Calculated properties

* CuAu-I ordered InGaAs2, H_{i}–H_{i} center, ordered model with (001) planes alternately In and Ga (mostly random in practice), defect charge 0, symmetry Cs: DFT-r2SCAN hydrogen–hydrogen bond distance in the defect centre (cell of 64 sites, Brillouin zone sampled at one point) 0.749 Å, total spin magnetic moment 0 μ_B